Simulation summary

Formula & Case & Theory & Remark & Result \\
\hline
amorphous SiO$_2$ with a surface OH concentration of 4.1 per nm² & reaction O-H* + Si(OEt)4 → O-Si(OEt)3* + EtOH (first ligand exchange), 1.45 nm² supercell & transition-state theory on ωB97M-V//r²SCAN+rVV10 & r2SCAN+rVV10 missed its lab check on barriers; one patch of a glass that a learned potential made & log10 of the rate constant of crossing the barrier in s⁻¹ (from the adsorbed state, 100 °C) -6.0; log10 of the rate constant of crossing the barrier in s⁻¹ (from the adsorbed state, 200 °C) -2.1; log10 of the rate constant of crossing the barrier in s⁻¹ (from the adsorbed state, 300 °C) 0.5; log10 of the rate constant of crossing the barrier in s⁻¹ (from the adsorbed state, 400 °C) 2.3 \\
CH$_3$-terminated Si(111) (one CH$_3$ per top-layer Si) & etch step (*Si)3Si(CH3) + HF(g) + H2O(g) → (*Si)2SiF(CH3) + *SiH + H2O(g) (HF breaking the Si-Si back bond, with H2O as the proton's relay), cell area 1.15 nm² & transition-state theory on HSE06-D3(BJ)//r²SCAN+rVV10 with a CCSD(T) cluster correction & r2SCAN+rVV10 missed its lab check on barriers & log10 of the rate constant of crossing the barrier in s⁻¹ (from the adsorbed state, 25 °C) -48.7; log10 of the rate constant of crossing the barrier in s⁻¹ (from the adsorbed state, 250 °C) -23.8; log10 of the rate constant of crossing the barrier in s⁻¹ (from the adsorbed state, 600 °C) -10.6 \\